Calculated properties

a Ge dangling bond (backed by three Si) near the interface of SiO2 on relaxed Si0.75Ge0.25(001), 0.5 Å into the Si0.75Ge0.25 from interface 2, total charge 0, reaction: Ge• + H2O → Ge-OH + H | HSE06 + transition-state theory with a kT/h prefactor (remark: one path at one site in one model; the released atom ends up bonded, not free; not checked against measurements) | common logarithm of the forward rate coefficient in s⁻¹, with zero-point correction, at 125 °C -8.7 | common logarithm of the forward rate coefficient in s⁻¹, with zero-point correction, at 400 °C 0.4
O vacancy near the interface of SiO2 on polar 4H-SiC surfaces, 2.6 Å into the amorphous SiO2 from interface 2, the C face, (000-1), of 4H-SiC against SiO2, total charge 0, reaction: Si-Si + H2 → Si-H + H-Si | r2SCAN + transition-state theory with a kT/h prefactor (remark: one path at one site in one model; not checked against measurements) | common logarithm of the forward rate coefficient in s⁻¹, with zero-point correction, at 125 °C -13.3 | common logarithm of the forward rate coefficient in s⁻¹, with zero-point correction, at 400 °C -2.4 | log10 k_−1 (k_−1 in s⁻¹, reverse step, ZPE-corrected) at 125 °C -27.6 | log10 k_−1 (k_−1 in s⁻¹, reverse step, ZPE-corrected) at 400 °C -10.8
oxygen vacancy near the interface between Al2O3 and In-terminated InAs(001), 0.4 Å into the amorphous Al2O3 from interface 1, the upper cation-terminated (001) face of InAs against Al2O3, total charge +1, reaction: H in the O vacancy → the vacancy + H on a nearby anion | HSE06 + transition-state theory with a kT/h prefactor (remark: one path at one site in one model; an end point may not be fully relaxed; not checked against measurements) | common logarithm of the forward rate coefficient in s⁻¹, with zero-point correction, at 125 °C -8.2 | common logarithm of the forward rate coefficient in s⁻¹, with zero-point correction, at 400 °C 0.7 | log10 k_−1 (k_−1 in s⁻¹, reverse step, ZPE-corrected) at 125 °C 1.2 | log10 k_−1 (k_−1 in s⁻¹, reverse step, ZPE-corrected) at 400 °C 6.2
an O vacancy near the interface of Al2O3 on As-terminated GaAs(001), 2.5 Å into the amorphous Al2O3 from interface 1, the upper As-terminated (001) face of GaAs against Al2O3, total charge +1, reaction: H in the O vacancy → the vacancy + H on a nearby anion | HISS + transition-state theory with a kT/h prefactor (remark: one path at one site in one model; not checked against measurements) | common logarithm of the forward rate coefficient in s⁻¹, with zero-point correction, at 125 °C -15.6 | common logarithm of the forward rate coefficient in s⁻¹, with zero-point correction, at 400 °C -3.7